MnFePt2Ni4 (space group #12), +2.25% uniaxial strain along [001], other dimensions held
functional: GGA-PBEsol
magnetic moment per atom: 1.22 μB per atom

eta-Fe5Si3, -2% biaxial strain in the (0001) plane
functional: GGA-PBE
magnetic moment per atom: 0.91 μB per atom
experimental value: unstrained Fe5Si3 (D8_8 (Mn5Si3 type), P63/mcm): saturation moment per atom 0.606 μB (0 K)

Nb2WCrN4 (space group #42)
functional: optB88-vdW
magnetic moment per atom: 0.16 μB per atom

ZnSbCoO4 (space group P4322)
functional: r²SCAN
magnetic moment per atom: 0.39 μB per atom

LaVO3 (space group #167), +1.5% shear strain between [11-20] and [1-100]
functional: AM05
magnetic moment per atom: 0.40 μB per atom

Pb2FeTaO6 (space group #123), +2.4% biaxial strain in the (001) plane
functional: r²SCAN
remark: not the ground state
magnetic moment per atom: 0.50 μB per atom

ZrMoCo6 (space group #25)
functional: GGA-PBE
magnetic moment per atom: 0.47 μB per atom

Al3FeCo2Ni2 (space group #107), +1.6% uniaxial strain along [100]
functional: GGA-PBEsol
magnetic moment per atom: 0.62 μB per atom

Pd2V4O9F2 (space group #12)
functional: PBE+U
magnetic moment per atom: 0.20 μB per atom

MgMnBr4, two-dimensional (2D) nanosheet
functional: LDA
magnetic moment per atom: 0.83 μB per atom

fcc Ni
functional: PW91
magnetic moment per atom: 0.61 μB per atom
experimental value: saturation moment per atom 0.616 μB (near 0 K)

Ba2TiMnSb4 (space group #119), +2.25% shear strain between [110] and [001]
functional: GGA-PBE
remark: doubtful
magnetic moment per atom: 0.38 μB per atom

Gd4Zn3Si5 (space group #187)
functional: PBE+U
magnetic moment per atom: 2.40 μB per atom

ScVCl6 (space group #162)
functional: r²SCAN
magnetic moment per atom: 0.25 μB per atom

ordered CoGe0.125Si0.875 (space group #8)
functional: r²SCAN
magnetic moment per atom: 0.23 μB per atom

BaSrRu2O6 (space group #44), +3% uniaxial strain along [010]
functional: LAK
magnetic moment per atom: 0.40 μB per atom